Crystal & Case & Method & Remark & Rh 3d5/2 core-level binding energy relative to EF (calibrated against one experimental peak) [eV] & XPS chemical shift of Rh 3d5/2 from the substrate component [eV] & Rh 3d5/2 XPS shift due to initial-state effects, measured from the substrate's own peak [eV] & Final-state (screening) contribution to the Rh 3d5/2 binding energy shift from the substrate line [eV] \\
\hline
pristine rhodium (111) substrate & surface Rh atom (bonded to 9 Rh, and to Mo of the adsorbate; level with the adsorbate-free surface's top heavy atom) beside intact adsorbed MoOCl4, at a coverage of 1.01/nm² & r2SCAN ΔSCF on r2SCAN+rVV10 geometries & its lab check passed, but had no case like this; at best metastable, as a reacted form is lower & 306.55 & -0.67 & -0.87 & 0.20 \\